First-principles data

Formula, Case, Method, Remark, "O 1s binding energy shift in the initial-state approximation, relative to the O mean in the pristine film [eV]", Initial-state oxygen 1s core-electron binding energy minus that of the same atom without the defect [eV]
a-InGaZnO4 at a low density of 5.24 g/cm³, "O atom (bonded to 1 In and 2 Ga; 3.67 Å from the defect) at an O vacancy holding two H (charge 0; as two H on metals; the missing O was bonded to 2 In and 1 Ga; nearest metals Ga at 1.8 Å, In at 2.3 Å, In at 2.4 Å, Ga at 3.2 Å and Ga at 3.4 Å)", r²SCAN, not checked against measurements; a learned potential made the glass; with the core hole its sign may differ, 0.31, -0.01